crystal  space group  system  method  remark  result
HfO2/SiO2 on Si0.75Ge0.25(001) strained to Si  -  Si dangling bond (backed by two Ge and one O) with P in place of the Si (charge 0; 0.3 Å into the Si0.75Ge0.25 from the Si0.75Ge0.25/SiO2 interface at the channel's lower face; nearest its centre are P at 0.0 Å, O at 1.6 Å and Ge at 2.4 Å) in a stack  PBEsol on HSE06 geometries  atoms' shifts narrowly missed their lab check; one small model of the interface; the alloy is an ordered stand-in  defect-induced initial-state Ge 2p core-level shift for one atom 4.0 Å from the defect center 0.01 eV; defect-induced initial-state O 1s core-level shift for one atom 4.0 Å from the defect center -0.03 eV; initial-state ΔBE(O 1s) due to the defect (avg. of 2 atoms, 4.1 Å from defect center) 0.02 eV; defect-induced initial-state O 1s core-level shift for one atom 4.2 Å from the defect center 0.00 eV; defect-induced initial-state Si 2p core-level shift for one atom 4.3 Å from the defect center 0.03 eV; defect-induced initial-state O 1s core-level shift for one atom 4.4 Å from the defect center 0.02 eV
quartz (SiO2)  P3_221  carbon dopant on a silicon site adjacent to a tin dopant on a silicon site (C_Si–Sn_Si), charge 0, C1 symmetry, local vibrational mode: the 2nd highest of 5, in a phonon gap  HSE06 at r2SCAN's lattice  its lab check passed, but had no case like this; the structure may be metastable in r2SCAN  wave number within the harmonic approximation 1051 cm^-1
a-InGaZnO (In:Ga:Zn = 2:1:1) with one O atom replaced by N  -  charge +1, as N bonded to an O, with O bonded to Zn at 2.04 Å, In at 2.05 Å, and N bonded to Ga at 1.92 Å, In at 2.13 Å, Zn at 2.20 Å  r2SCAN  a learned potential made the glass  R_O-N 1.512 angstrom; highest harmonic wavenumber of the defect with the host atoms frozen 795 cm^-1; Bader charge of that O -0.90 e; Bader charge of that N -0.87 e
3C-SiC  F-43m  fluorine dopant on a carbon site (F_C), minimum-energy configuration at every charge state  DD-r2SCAN  not checked against measurements  relaxation volume of the defect with charge +2, electron chemical potential at the VBM 5.1 Å³; charge-state +2 relaxation volume, Fermi level pinned to the conduction band edge 4.5 Å³; dE_f/dε_∥ ((001) biaxial strain, tension positive, charge state +2, E_F = E_VBM) -100 meV/%; strain sensitivity of the defect formation energy under [110] uniaxial tensile stress, signed minimum over orientations (q = +2, Fermi level at VBM) -54 meV/%; formation energy change per unit tensile strain under [110] uniaxial stress, highest value over orientations, q = +2, E_F at the valence band maximum -52 meV/%
one Sb atom on free-standing graphene with a six-atom hole (one ring)  -  at the transition state for passing through  r2SCAN+rVV10  the saddle is unconfirmed  out-of-plane distance from the center plane of the sheet 0.00 angstrom; Bader effective charge of Sb, positive for electron loss 0.89 e; Hirshfeld atomic spin moment, Sb 0.71 Bohr magnetons; total spin magnetic moment 1 Bohr magnetons; nearest-neighbor Sb–C distance 2.14 angstrom; structural deformation energy of the sheet 0.22 eV
Sb-substituted 4H-SiC (P63mc, 2.08% of C atoms replaced, dopant density 1.0×10²¹ cm⁻³)  -  neutral impurity under periodic boundary conditions, hexagonal-layer site surrounded by 4 Si, site-symmetry group 3m, cell held at the undoped r2SCAN lattice, without spin-orbit coupling  TASK on r2SCAN geometries  the same calculation in HSE06 missed its lab check; another form is close in energy, and other methods may prefer it  c-axis optical effective mass of the undoped host at the same electron density in the rigid-band approximation 0.554 m_0; Drude effective mass transverse to the c axis of the dopant-free host with the same number of electrons in rigid bands 0.371 m_0
a free-standing (0001) film of 2 cation layers cut from wurtzite (P63mc) AlN  -  2×2 cell, with 1 × (N³⁻ added on the positive face and N³⁻ taken off on the negative face) per 33 Å² cell, faces named by its polarization as cut  r2SCAN+rVV10  not checked against measurements; the film left that phase as it relaxed, and what it became depends on the search; the phase may yet survive in DFT  effective coordination number in cation layer 1, counted from the positively polarized surface 3.7; effective coordination number in cation layer 2, counted from the positively polarized surface 3.2
bare Cu(111) slab  -  reaction Ru(dmbd)(CO)3 → Ru(dmbd)(CO)2* + CO* (Ru(dmbd)(CO)3 = tricarbonyl(2,3-dimethylbutadiene)ruthenium) at a full inhibitor layer of pyridine (bound by pyridine → C5H4N* + ½ H2; 4.7 per nm²), surface cell area 1.48 nm², p = 10 Pa  transition-state theory on optB88-vdW//r2SCAN+rVV10  not checked against measurements; from a constrained structure, not a true saddle; the final products' energy is unknown; with estimated vibrations  base-10 logarithm of the per-site net rate in s⁻¹ at 150 °C, assuming no competing reactions -36.3; base-10 logarithm of the per-site net rate in s⁻¹ at 250 °C, assuming no competing reactions -30.1; base-10 logarithm of the per-site net rate in s⁻¹ at 350 °C, assuming no competing reactions -25.8
gas-phase dissociation HfCl2(OiPr)⁺ → HfCl(OiPr) + Cl⁺  -  -  ωB97M-V//ωB97X-D3(BJ)  not checked against measurements; the spin-orbit correction may lower a closed shell slightly too much  dissociation energy D_0 11.05 eV
gas-phase reaction Cu(dmap)2 → Cu(CH3N(CH3)CH2CHO)(dmap) + CH3  -  dmap: 1-dimethylamino-2-propoxide  a collision-limit estimate on ωB97M(2)//PBE0-D3(BJ) with Lindemann falloff  not checked against measurements; a species has a lower, rearranged form  log10 of the upper-bound first-order rate constant (s⁻¹) at 300 °C under 100 Pa of N2 -2.8
otherwise Cl-covered Si(001) with a (2×1) reconstruction  -  reaction PH3(g) → PH2* + H* (dissociative adsorption) at the two atoms of one dimer (bare Si and bare Si), cell cross-section 2.36 nm² parallel to the surface  HSE06-D3(BJ)//r2SCAN+rVV10  not checked against measurements  energy of adsorption before reaction, with negative values for bound states -1.64 eV; E(product) − E(separated reactants) -2.62 eV
a shorted capacitor of wurtzite Al0.67Sc0.33N (0001) between Mo(110) electrodes  -  6 cation planes thick, ordered alloy with zigzag chains of the rarer cation, bcc Mo strained to fit the film, abrupt single-domain model, at the interface that the polarization points toward  r2SCAN+rVV10  not checked against measurements  number of contacts from film N to electrode Mo, normalized by interface area 1.2 per nm²; shortest N(film)–Mo(electrode) distance 2.64 angstrom; ⟨d⟩ of N(film)–Mo(electrode) contacts 2.64 angstrom; number of contacts from film Al to electrode Mo, normalized by interface area 15.7 per nm²; shortest Al(film)–Mo(electrode) distance 2.74 angstrom; ⟨d⟩ of Al(film)–Mo(electrode) contacts 2.94 angstrom